Ba2TiSnO6 [P4/mmm], -2.4% biaxial strain in the (100) plane, other dimensions held; DFT-HSE06; calculated lowest direct bandgap: 3.565 eV
AlIrRuTi [P4mm, no. 99]; optB88-vdW; lowest zone-centre optic mode frequency (negative when imaginary): 133.8 cm-1